DFT results

| Formula | Symmetry | System | Method | Remark | Vertical emission energy for radiative capture of an electron by the defect in charge state +3 [eV] |
|---|---|---|---|---|---|
| monoclinic HfO2 | P21/c | Se on O's site, on the O site with 3 Hf neighbours at a mean 2.08 Å, net spin 1 μB at charge +3 and 0 μB at charge +2 | DFT-r2SCAN | it has rearranged away from the named sites; one charge is never the lowest (negative U); such energies were too low in their lab check | 3.04 |